Computed values

| Compound | Case | Method | Remark | Depth z of the projectile 10.4 fs into the simulation [Å] | Depth z of the projectile 12.3 fs into the simulation [Å] | Depth z of the projectile 18.4 fs into the simulation [Å] | Depth z of the projectile 23.8 fs into the simulation [Å] | Depth z of the projectile 31.4 fs into the simulation [Å] | Depth z of the projectile 37.5 fs into the simulation [Å] |
|---|---|---|---|---|---|---|---|---|---|
| clean (100) surface of Si<sub>0.5</sub>Ge<sub>0.5</sub> with a p(2×2) arrangement of buckled dimers | one impact of a neutral 5 eV H atom, normal incidence, impact parameters 0.80 Å to top-layer Ge and 1.81 Å to Ge at depth 1.5 Å, slab at 0 K, depth measured from the topmost host atom, positive inward | r²SCAN molecular dynamics | one trajectory, not a mean | -0.54 | -0.53 | -0.45 | -0.31 | -1.05 | -1.84 |